Formula & System & Functional & Remark & Pd 3d5/2 binding energy (referenced to the Fermi level, calibrated to one measured line) [eV] & Palladium 3d5/2 core-electron binding energy shift (ΔCEBE) from the same level in the substrate [eV] & Pd 3d5/2 CLS in the initial-state approximation, relative to the substrate peak [eV] & Pd 3d5/2 XPS shift due to final-state effects, measured from the substrate's own peak [eV] \\
\hline
uncovered (111) face of palladium & surface Pd atom (bonded to 9 Pd, and to C and Ru of the adsorbate; 0.1 Å above the adsorbate-free surface's top heavy atom) beside intact adsorbed Ru(EtCp)2, at a coverage of 0.95/nm² & r2SCAN ΔSCF on r2SCAN+rVV10 geometries & its lab check passed, but had no case like this; partly dissociated, with a bond stretched by over 18% & 335.20 & 0.12 & -0.10 & 0.22 \\